{"compound": "Bi₂Ge₃O₉", "space_group": "P6₃/m, no. 176", "system": "Zn dopant on a Ge site", "method": "r²SCAN, against HSE06's band edges", "donor ionization energy [eV]": 3.81, "distance of the deepest charge transition level from the closer band edge [eV]": 1.52}
{"compound": "NTa₂Zr", "space_group": "P4/nmm, no. 129", "system": "(001) face", "method": "r2SCAN", "specific surface energy [J m-2]": 1.90}
{"compound": "CO₂Ti₆", "space_group": "P3̄1m, no. 162", "system": "(0001) face, slab: large", "method": "r2SCAN", "E_ad of H using r²SCAN [eV]": -1.23}
{"compound": "CuS₈Zr₄", "space_group": "F4̄3m, no. 216", "system": "(100) face", "method": "RPBE", "DFT-RPBE adsorption energy E_ads of H [eV]": 0.54}
{"compound": "Be₇Cd₈Ge₁₆P₃₂Sn", "space_group": "I4̄, no. 82", "method": "HSEsol", "crystallographic density D_x [g/cm3]": 4.24, "formation energy ΔE_cp relative to the most competing phases [meV atom⁻¹]": 74}
{"compound": "Pd5Al2Si", "space_group": "Pbam", "system": "interstitial N", "method": "r2SCAN", "binding energy of a single interstitial N atom [eV]": -1.34, "relaxation volume Ω_rel of an interstitial nitrogen atom [Å^3]": 9.6, "net spin moment change of the simulation cell after inserting one nitrogen atom [Bohr magnetons]": 0.00}
{"compound": "CuGa₂Ti", "space_group": "P4/mmm, no. 123", "method": "r2SCAN", "bulk modulus B [GPa]": 131}
{"compound": "AlCdGd₃S₇", "space_group": "P6₃, no. 173", "method": "HSE06", "calculated VBM–CBM gap [eV]": 3.31}
{"compound": "Ge₃Ti₄V", "space_group": "P3̄1m, no. 162", "system": "elements: metals", "method": "r2SCAN", "minimum site-exchange energy of two unlike atoms [eV]": 0.15}
{"compound": "Bi₃Te₄", "space_group": "R3̄m, no. 166", "system": "(0001) face", "method": "r²SCAN+rVV10", "vacuum work function [eV]": 4.43}
{"compound": "CaY2O4", "space_group": "Fd-3m", "system": "(100) surface", "method": "HSE06, as a correction to r²SCAN+rVV10", "HSE06 ionization potential [eV]": 5.95, "E_vac − E_CBM (HSE06, most stable face) [eV]": 0.11}
{"compound": "BiO₄Zr", "space_group": "P1̄, no. 2", "system": "(001) face", "method": "r2SCAN", "specific surface energy [J m-2]": 0.85}
{"compound": "CuMg₂₆Se₂₇", "space_group": "Fm3̄m, no. 225", "method": "r2SCAN", "largest local moment [Bohr magnetons]": 0.36, "saturation magnetization [T]": 0.01, "abs(P(E_F)) [%]": 100, "energy gain of the FM state over the most stable alternative spin configuration [meV per magnetic atom]": 11}
{"compound": "Ga₄Sb₂SnTe", "space_group": "I4̄2m, no. 121", "method": "r2SCAN", "modulus of rigidity [GPa]": 30, "Young's modulus (Y) [GPa]": 75}
{"compound": "wolframite-type MgMoO4", "space_group": "P2/c", "system": "(010) surface", "method": "r2SCAN", "specific surface energy [J m-2]": 0.58}
{"compound": "Ge₄P₁₅SbSi₄Zn₈", "space_group": "P1, no. 1", "system": "(21̄0) face", "method": "r2SCAN", "specific surface energy [J m-2]": 0.88}